- 2H-SiGe, -2.4% (0001) biaxial strain: r2SCAN energy difference ΔE with respect to the unstrained lattice 17.86 meV/atom, mean biaxial stress (tension positive) -5.717 GPa
- Ag3SO4F in P-43m, -3% uniaxial strain along [110]: SevenNet-l3i5 (machine-learned potential) energy difference ΔE with respect to the unstrained lattice 0.733 meV/atom, σ (uniaxial, tension positive) -0.572 GPa
- B1 GaN, +1.5% (110) biaxial strain: PET-OMat-S (machine-learned potential) energy difference ΔE with respect to the unstrained lattice 6.349 meV/atom, mean biaxial stress (tension positive) 6.858 GPa
- AgF in #194, -1.2% (0001) biaxial strain: LAK energy difference ΔE with respect to the unstrained lattice 0.912 meV/atom, mean biaxial stress (tension positive) -0.645 GPa
- Ga$_{3}$AlP$_{4}$ in #115, +1.5% (001) biaxial strain: r2SCAN energy difference ΔE with respect to the unstrained lattice 4.040 meV/atom, mean biaxial stress (tension positive) 2.164 GPa
- BeHgS2 in Cm, +1.5% biaxial strain in the (001) plane: PBEsol energy difference ΔE with respect to the unstrained lattice 2.750 meV/atom, mean biaxial stress (tension positive) 1.535 GPa
- MoNiAl2 in Fm-3m, +3% biaxial strain in the (001) plane: PBEsol (remark: doubtful) energy difference ΔE with respect to the unstrained lattice 15.97 meV/atom
- InSb$_{2}$Te in #2, -1% (010) biaxial strain: PBEsol energy difference ΔE with respect to the unstrained lattice 1.760 meV/atom, mean biaxial stress (tension positive) -0.975 GPa
- Ta$_{4}$Nb$_{3}$ in #191, -1.2% (0001) biaxial strain: r²SCAN-L (remark: doubtful) energy difference ΔE with respect to the unstrained lattice 4.854 meV/atom
- In$_{2}$Ga$_{2}$As$_{3}$Sb in #156, -1% (0001) biaxial strain: rev-vdW-DF2 energy difference ΔE with respect to the unstrained lattice 1.991 meV/atom, mean biaxial stress (tension positive) -1.131 GPa
- VW in #227, under biaxial strain of +1.5% in the (111) plane, other dimensions fixed: PET-OMat-S (machine-learned potential) energy difference ΔE with respect to the unstrained lattice 9.920 meV/atom, mean biaxial stress (tension positive) 6.933 GPa
- InGa$_{2}$P$_{3}$ in #156, -1.6% (0001) biaxial strain: LDA energy difference ΔE with respect to the unstrained lattice 6.312 meV/atom, mean biaxial stress (tension positive) -2.984 GPa